r²SCAN with HSE06 band edges predicts that Se-site F in monoclinic ZnBe2Se3 (Cc) (site 4a at 0.14 0.1 0.39) has a zero-phonon line for electron capture in charge state 0 of 1.83 eV, an E_rel (e⁻ capture at q = 0) of 1.09 eV, an average vibrational quantum for electron capture by a centre of charge 0 of 22 meV, a HR factor S, lower limit (e⁻ capture, charge state 0) of 49.0, a classical electron capture barrier for charge state 0 of 0.12 eV and a peak photon energy emitted if electron capture by the 0 charge state is radiative of 0.74 eV. HSE06 gives the Ba self-interstitial in orthorhombic BaTiO3 (Amm2) (remark: By its imaginary polar vibration the perfect crystal would distort at 0 K, and these numbers are for the undistorted form) a zero-phonon transition energy for hole capture by the q = +1 defect of 3.37 eV, a Franck–Condon shift for hole capture at charge +1 of 1.12 eV, a mean phonon energy ħω for hole capture at q = +1 of 71 meV, a lower limit of the Huang-Rhys parameter for hole capture at q = +1 of 15.8, a classical NMP hole-capture barrier (initial charge state +1) of 1.13 eV and a free-to-bound emission peak (radiative hole capture, initial q = +1) of 2.25 eV.